In-Ga-Zn oxide (amorphous, 1:1:4 metal atomic ratio), Zn atom (bonded to 3 O; to 4 O without the defect; 1.66 Å from the defect) at an O vacancy (charge 0; the missing O was bonded to 4 Zn; nearest metals Zn at 1.6 Å, Zn at 1.7 Å, Zn at 1.8 Å, Zn at 1.8 Å and Ga at 3.5 Å) by LAK on r2SCAN geometries (remark: such values missed their lab check; a learned potential made the glass; the sign means little, as η is near 1) => C_Q (e²qQ/h) of ⁶⁷Zn 11.4 MHz
amorphous Ga-Zn oxide (Ga:Zn = 1:2), Zn atom (bonded to 4 O at 1.89 to 2.03 Å), defect-free, quenched sample 4 by r2SCAN (remark: such values missed their lab check; a learned potential made the glass) => C_Q (e²qQ/h) of ⁶⁷Zn -22.1 MHz, EFG asymmetry parameter η 0.68